Calculations on MgAg2SiTe4 in I-42m (-1.5% uniaxial strain along [110]) with HSE06 yield a unit-cell parameter a of 6.241 Å, a lattice constant c of 12.81 Å, a ρ of 5.182 g/cm^3, a mean distance to the closest neighbouring atom of 2.627 Å, a shortest center-to-vertex distance in the Ag coordination polyhedron of 2.781 Å and a longest center-to-vertex distance in the Ag coordination polyhedron of 2.787 Å.

With r2SCAN, we obtain for Hf4Pt7Ge6 in Im-3m (at 2.5 GPa) a unit-cell parameter a of 8.241 Å, a ρ of 14.92 g/cm^3 and a mean distance to the closest neighbouring atom of 2.650 Å.